crystal; symmetry; system; method; remark; result
palladium silicide; No. 189; palladium-site tantalum (Ta(Pd)), energetically preferred site among the inequivalent ones; DFT-r2SCAN; not checked against measurements; defect formation energy of dissolved Ta, chemical potentials fixed by bulk Ta and bulk Pd 1.15 eV
an extra Ti atom in hydrogenated amorphous silicon carbonitride (SiCN:H) with 21% H; -; charge +3, Fermi level at mid-gap, mean over cells' lowest sites; HSE06 on r²SCAN geometries; "not checked against measurements; the glass is a bond-switching model; the guest binds to a flaw of the glass in some cells; the glass settled further in some cells"; formation energy with μ_Ti set to the energy of an isolated Ti atom -3.04 eV
an extra In atom in amorphous Zr2Al2O7; -; charge +3, Fermi level at mid-gap, mean over cells' lowest sites; HSE06 on r²SCAN geometries; "not checked against measurements; a learned potential made the glass"; formation energy with μ_In set to the energy of an isolated In atom -2.22 eV
RuTi; No. 221; ruthenium-site lithium (Li(Ru)), rich limits from the elemental reference phases or the onset of spontaneous vacancy formation, neglecting secondary compound phases; DFT-r2SCAN; not checked against measurements; "defect formation energy of dissolved Li, Ru-rich chemical potentials, bulk Li reference 2.07 eV; defect formation energy of dissolved Li, Ti-rich chemical potentials, bulk Li reference 0.37 eV"
ZrB2; P6/mmm; Ir on B's site, rich limits set by the pure elements or spontaneous vacancies, ignoring other compounds; optB86b-vdW on r²SCAN geometries; "not checked against measurements; may not be converged with the cell's size"; "defect formation energy of dissolved Ir, Zr-rich chemical potentials, bulk Ir reference 2.99 eV; defect formation energy of dissolved Ir, B-rich chemical potentials, bulk Ir reference 4.57 eV"
ruthenium monosilicide; No. 221; ruthenium-site gallium (Ga(Ru)), rich limits from the elemental reference phases or the onset of spontaneous vacancy formation, neglecting secondary compound phases; optB86b-vdW on r²SCAN geometries; "not checked against measurements; may not be converged with the cell's size"; "defect formation energy of dissolved Ga, Ru-rich chemical potentials, bulk Ga reference 3.28 eV; defect formation energy of dissolved Ga, Si-rich chemical potentials, bulk Ga reference 2.68 eV"
tantalum diboride; No. 191; tantalum-site antimony (Sb(Ta)); RPBE on r²SCAN geometries; not checked against measurements; defect formation energy of dissolved Sb, chemical potentials fixed by bulk Sb and bulk Ta 7.05 eV
an extra Ga atom in amorphous Ti35Al15N50; -; relaxed from the largest voids, mean over sites; RPBE on r²SCAN geometries; "not checked against measurements; a learned potential made the glass"; incorporation energy with respect to bulk Ga 1.64 eV
iridium dioxide; No. 136; interstitial palladium (Pd(i)); RPBE on r²SCAN geometries; not checked against measurements; heat of solution of Pd from bulk palladium 5.26 eV
copper dialuminide; No. 140; copper-site calcium (Ca(Cu)); DFT-r2SCAN; not checked against measurements; defect formation energy of dissolved Ca, chemical potentials fixed by bulk Ca and bulk Cu 3.28 eV
Ga interstitial in a-Ta3N5; -; net charge +3, Fermi energy at midgap, cell average over ground-state sites; r²SCAN+rVV10 on r²SCAN geometries; "not checked against measurements; a learned potential made the glass"; "incorporation energy with respect to bulk Ga -2.09 eV; formation energy with μ_Ga set to the energy of an isolated Ga atom -5.12 eV"
titanium diboride; No. 191; boron-site osmium (Os(B)); optB86b-vdW on r²SCAN geometries; "not checked against measurements; may not be converged with the cell's size"; defect formation energy of dissolved Os, chemical potentials fixed by bulk Os and bulk B 8.17 eV
hafnium; No. 194; interstitial manganese (Mn(i)); DFT-r2SCAN; not checked against measurements; heat of solution of Mn from bulk manganese 2.33 eV
trimolybdenum silicide; No. 223; interstitial argon (Ar(i)), Ar dissolved from Ar gas into its most stable position, adjacent to 3 Mo and 2 Si; r²SCAN+rVV10 on rescaled r²SCAN geometries; "not checked against measurements; the small cell strains the interstitial, raising its energy"; "heat of solution without zero-point correction 13.75 eV; dissolution energy with r2SCAN zero-point correction 13.82 eV"
an extra Rh atom in amorphous SrTiO3; -; charge 0, mean over cells' lowest sites; PBEsol on r²SCAN geometries; "not checked against measurements; a learned potential made the glass"; "incorporation energy with respect to bulk Rh 2.67 eV; formation energy with μ_Rh set to the energy of an isolated Rh atom -4.00 eV"
tantalum mononitride; No. 187; interstitial manganese (Mn(i)); optB86b-vdW on r²SCAN geometries; not checked against measurements; heat of solution of Mn from bulk manganese 7.48 eV
cubic Al2Au; Fm-3m; bismuth-for-aluminum substitution, rich limits set by the pure elements or spontaneous vacancies, ignoring other compounds; DFT-r2SCAN; not checked against measurements; "defect formation energy of dissolved Bi, Au-rich chemical potentials, bulk Bi reference 1.27 eV; defect formation energy of dissolved Bi, Al-rich chemical potentials, bulk Bi reference 1.99 eV"
Ga interstitial in a-Al3O3N; -; q = 0, average of the lowest-energy sites of the cells; DD-PBE0 on r²SCAN geometries; "not checked against measurements; a learned potential made the glass; charge or spin leaves the guest in some cells; an electronic state is unsure"; formation energy with μ_Ga set to the energy of an isolated Ga atom 0.49 eV
NiSi; Pnma; Sc on Ni's site; optB86b-vdW on r²SCAN geometries; not checked against measurements; defect formation energy of dissolved Sc, chemical potentials fixed by bulk Sc and bulk Ni 1.88 eV
IrAl; No. 221; Ar bound to the Al vacancy, Ar coordinated by 8 Ir and 6 Al, vacancy formation energy included, Ar referenced to Ar gas and removed Al to elemental Al; PBEsol on rescaled r²SCAN geometries; "not checked against measurements; the real crystal is probably full of vacancies, unlike this ideal one"; "heat of solution without zero-point correction 8.22 eV; dissolution energy with r2SCAN zero-point correction 8.27 eV"
Mo2C; Pbcn; interstitial S, most stable site, S taken from H2S with release of H2; r²SCAN+rVV10 on rescaled r²SCAN geometries; "not checked against measurements; the lowest interstitial has a host atom off its site, which may take a high barrier to reach; in the undisturbed crystal it would dissolve less, bind to vacancies more strongly and perhaps move faster"; "heat of solution without zero-point correction 3.02 eV; dissolution energy with r2SCAN zero-point correction 2.95 eV"
Y interstitial in a-Ru70Ta30; -; largest-void insertion with ionic relaxation, mean of the per-site values; RPBE on r²SCAN geometries; "not checked against measurements; a learned potential made the glass"; "incorporation energy with respect to bulk Y 0.85 eV; solution energy at the transition state of the lowest-barrier hop (bulk Y reference) 2.63 eV"
molybdenum phosphide; No. 187; molybdenum-site chromium (Cr(Mo)); PBEsol on r²SCAN geometries; not checked against measurements; defect formation energy of dissolved Cr, chemical potentials fixed by bulk Cr and bulk Mo 0.55 eV
Co interstitial in a-GeS2; -; q = 0, average of the lowest-energy sites of the cells; r²SCAN+rVV10 on r²SCAN geometries; "not checked against measurements; a learned potential made the glass; the guest binds to a flaw of the glass in some cells"; "incorporation energy with respect to bulk Co -0.50 eV; formation energy with μ_Co set to the energy of an isolated Co atom -5.40 eV"
amorphous SiO2 with one OH group to six Si, containing one interstitial Ir atom; -; net charge +2, Fermi energy at midgap, cell average over ground-state sites; DFT-r2SCAN; "not checked against measurements; the glass is a bond-switching model"; "incorporation energy with respect to bulk Ir 6.99 eV; formation energy with μ_Ir set to the energy of an isolated Ir atom -0.11 eV"
rhodium silicide; No. 62; rhodium-site platinum (Pt(Rh)), rich limits from the elemental reference phases or the onset of spontaneous vacancy formation, neglecting secondary compound phases; RPBE on r²SCAN geometries; not checked against measurements; "defect formation energy of dissolved Pt, Rh-rich chemical potentials, bulk Pt reference 0.17 eV; defect formation energy of dissolved Pt, Si-rich chemical potentials, bulk Pt reference -1.41 eV"
TiSi2; Cmcm; Li on Si's site, the lowest of the inequivalent sites; RPBE on r²SCAN geometries; not checked against measurements; defect formation energy of dissolved Li, chemical potentials fixed by bulk Li and bulk Si 0.08 eV
dinickel silicide; No. 62; nickel-site scandium (Sc(Ni)), energetically preferred site among the inequivalent ones; DFT-r2SCAN; not checked against measurements; defect formation energy of dissolved Sc, chemical potentials fixed by bulk Sc and bulk Ni 0.50 eV
ZrN; Fm-3m; Cd on Zr's site; optB86b-vdW on r²SCAN geometries; not checked against measurements; defect formation energy of dissolved Cd, chemical potentials fixed by bulk Cd and bulk Zr 4.89 eV
WC; P-6m2; N trapped at a vacancy of C, N next to 6 W and 2 C, including the vacancy's formation, N taken from N2 gas, removed C referred to the pure element; DFT-r2SCAN; not checked against measurements; "heat of solution without zero-point correction -1.16 eV; E_sol (with ZPE) -1.13 eV"
NbSi2; P6222; In on Si's site, rich limits set by the pure elements or spontaneous vacancies, ignoring other compounds; RPBE on r²SCAN geometries; not checked against measurements; "defect formation energy of dissolved In, Nb-rich chemical potentials, bulk In reference 1.14 eV; defect formation energy of dissolved In, Si-rich chemical potentials, bulk In reference 1.93 eV"
non-crystalline HfO2; -; one triplet O2 molecule, min.-energy site, 1 cell, d(center–nearest atom) = 2.08 Å in pristine glass, min. contact d(O···O) = 2.29 Å; rev-vdW-DF2 on r²SCAN+rVV10 geometries; "not checked against measurements; a learned potential made the glass; bonds of the glass change; the search can miss sites where the gas takes an electron or reacts; the gas is partly an ion, which semilocal DFT favours"; E(host + dissolved gas) − E(host) − E(free gas) 1.12 eV